Calculated properties

| compound | theory | log10 of the dark current per unit area [A/cm²] |
|---|---|---|
| Se in a 1.9 µm thick Si layer doped to 2 × 10¹⁴ cm⁻³ | VASP (PBE, full mesh) | -16.6 |